DFT results

Co2Cu3 [Immm], (001) surface, 18.4 Å film
functional: DFT-PBEsol
net magnetic moment: 0.68 μB/atom

GdO(110) surface [F-43m], 7.6 Å thick layer
functional: DFT-PBE
remark: not the ground state
net magnetic moment: 3.50 μB/atom

NiWO4 [P2/c]
functional: DFT-PBEsol
net magnetic moment: 0.33 μB/atom

stranskiite (Zn2CuAs2O8)
functional: PBEsol0
net magnetic moment: 0.08 μB/atom

L10 FeNi(110) surface [P4/mmm], 10.5 Å thick layer
functional: DFT-PBE
net magnetic moment: 1.70 μB/atom

TaCrN2 [P3m1]
functional: optB86b-vdW
net magnetic moment: 0.35 μB/atom

SnFe3(110) surface [Fm-3m], 6.3 Å thick layer
functional: DFT (LDA)
net magnetic moment: 1.79 μB/atom

B20 MnSi [P213], (001) surface, 6.8 Å film
functional: DFT-PBE
net magnetic moment: 0.87 μB/atom

SnCoO3 [R3c]
functional: DFT-PBE
remark: not the ground state
net magnetic moment: 0.60 μB/atom

Ni3CoB2(110) surface [Fmm2], 7.3 Å thick layer
functional: DFT-PBE
net magnetic moment: 0.17 μB/atom

Heusler MnCo2Sb [Fm-3m], (110) surface, 8.4 Å film
functional: r2SCAN+rVV10
net magnetic moment: 1.47 μB/atom

tolbachite (CuCl2), 2D form, 4-layer
functional: r2SCAN+D3(BJ)
net magnetic moment: 0.33 μB/atom